Simulation summary

Pt3TeSSe4, two-dimensional crystal, εxx = +1.6%, other strain components zero, x ∥ shortest lattice vector; SCAN (remark: doubtful); ionization potential (IP): 6.02 eV
CuGaBr4, two-dimensional crystal, +1% in-plane biaxial strain; HSE06; ionization potential (IP): 6.19 eV
Zn2NBr, two-dimensional crystal; PBE (remark: doubtful); ionization potential (IP): 4.25 eV
SnGeSeTe, two-dimensional crystal; PBEsol (remark: doubtful); ionization potential (IP): 4.31 eV
Bi2S3, sheet; r²SCAN; ionization potential (IP): 6.65 eV
gallium(II) sulfide, two-dimensional crystal; LDA; ionization potential (IP): 6.31 eV
Sb2Ge3O9, sheet, +1% uniaxial strain in its plane, at right angles to a shortest lattice vector; LAK; ionization potential (IP): 6.66 eV
tin monosulfide, two-dimensional crystal; HSE06@PBE; ionization potential (IP): 4.72 eV
ordered HfSe0.75S1.25, two-dimensional crystal, -1.2% in-plane biaxial strain; RPBE; ionization potential (IP): 5.64 eV
InGaTe2, sheet; PBEsol+D3 (remark: doubtful); ionization potential (IP): 5.30 eV
WMo3SSe7, sheet, +1% biaxial strain in its plane; WC (remark: doubtful); ionization potential (IP): 5.52 eV
ordered As2Se1.5S1.5, two-dimensional crystal; PBE (remark: doubtful); ionization potential (IP): 5.32 eV
ordered In0.5Ga0.5S, two-dimensional crystal, +2% in-plane biaxial strain; HSEsol (remark: doubtful); ionization potential (IP): 6.74 eV
ZrSSe, two-dimensional crystal; LDA; ionization potential (IP): 5.92 eV
SnSb2Te4, two-dimensional crystal; PBE; ionization potential (IP): 4.94 eV
SnBiSbTe4, two-dimensional crystal, -1.5% in-plane biaxial strain; HSE06@PBE (remark: doubtful: the step to a band edge, which was taken from another method's bands, may not hold here); ionization potential (IP): 4.76 eV
GeCrTe3, two-dimensional crystal; PBE; ionization potential (IP): 4.85 eV
GeBiSbTe4, two-dimensional crystal, +1% in-plane biaxial strain; PBE (remark: doubtful: the k-points may have missed a band edge, or a crossing of bands); ionization potential (IP): 5.29 eV
SnSSe, two-dimensional crystal; PBEsol (remark: doubtful); ionization potential (IP): 5.87 eV
ordered Ge0.5Sn0.5I2, two-dimensional crystal, -1.5% in-plane biaxial strain; PBE; ionization potential (IP): 5.73 eV
ordered Hf0.75Ti0.25Se2, two-dimensional crystal; HSE06; ionization potential (IP): 5.96 eV
BiSbS3, sheet; PBE (remark: doubtful); ionization potential (IP): 6.12 eV
antimony telluride, two-dimensional crystal; PBEsol; ionization potential (IP): 4.96 eV
PbSnO2, two-dimensional crystal; LDA; ionization potential (IP): 4.85 eV
copper(II) chloride, two-dimensional crystal; PBE; ionization potential (IP): 6.60 eV
tin diselenide, two-dimensional crystal; r²SCAN; ionization potential (IP): 6.36 eV
Sb2Se2Te, two-dimensional crystal, +3% in-plane biaxial strain; r²SCAN; ionization potential (IP): 5.84 eV
GeSb2S4, two-dimensional crystal, +1% in-plane biaxial strain; RPBE (remark: doubtful); ionization potential (IP): 4.96 eV
titanium disulfide, two-dimensional crystal, in the unit cell of TiSe2; r²SCAN; ionization potential (IP): 6.48 eV
germanium diselenide, two-dimensional crystal, +3.2% in-plane biaxial strain; r²SCAN; ionization potential (IP): 6.26 eV
bismuth telluride, two-dimensional crystal, uniaxial strain of +2% parallel to the shortest primitive vector; PBEsol; ionization potential (IP): 5.44 eV
MnBi2Se4, sheet; RPBE; ionization potential (IP): 5.24 eV